Simulation summary

S-for-Ti substitutional defect at the coincidence heterointerface between C54 TiSi₂(001) and N-terminated wurtzite AlN(0001̄), one solute atom per 0.79 nm², matched at 4:9 surface cells, rotated by 0.1°, AlN strained by 2.5% and 1.9%, with a the shortest axis and c the longest by PBEsol (remark: not checked against measurements; an idealized interface, with no sites tried inside the AlN; the solute relaxes over 1 Å off that site) → min E_seg vs. substitutional solute in bulk TiSi₂ (E_seg < 0: segregation favored) -2.35 eV